First-principles data

compound; symmetry; functional; result
Cs2AgAl3F12 (cesium silver aluminum fluoride); R-3m; HSE; calculated band gap 5.8 eV
Li5VO4 (lithium vanadium oxide); P-1; r2SCAN+U; volume 8 Å³ per atom
Mo2P4O15; P21; r2SCAN+U; bulk modulus 40 GPa
Rb2PdTe3O12; R-3m; r²SCAN; "electron density of states mass 4.7 m_e; effective density of conduction states at 300 K 2.6e+20 per cm³; distance to the next conduction band 0.35 eV; hole mass 3.6 m_e; hole density of states mass 8.2 m_e; effective density of valence states at 300 K 5.8e+20 per cm³"
intermetallic Ba2Ca6Ir; Fm-3m; r²SCAN; formation energy -0.1 eV per atom
CaLa2Au3; P4/mmm; r²SCAN; "permittivity at 633 nm (ε1) -8.4; permittivity at 633 nm (ε2) 13"
SrMgPaN3 (strontium magnesium protactinium nitride); P21/m; r²SCAN; formation energy -1.4 eV per atom
intermetallic Ni6Rh2Pt; C2/m; r²SCAN; volume 12 Å³ per atom
YAgZn10; Pmmm; r²SCAN; volume 16 Å³ per atom
Ta2O3(SeO3)2; P21/c; r2SCAN shifted to the HSE06 gap; "refractive index at 589 nm (along b) 2.03; refractive index at 589 nm (along a) 2.04; refractive index at 589 nm (perpendicular to the ab plane) 2.06"
Li2BaCoO4; I-42m; r2SCAN+U; "hole mass (in the ab plane) 2.7 m_e; hole mass (along c) 3.8 m_e"
C11H6AgNO4; P-1; r2SCAN+rVV10; "electron density of states mass 9.9 m_e; effective density of conduction states at 300 K 7.8e+20 per cm³; distance to the next conduction band 0.00 eV; hole mass 14 m_e; hole density of states mass 13 m_e; effective density of valence states at 300 K 1.2e+21 per cm³"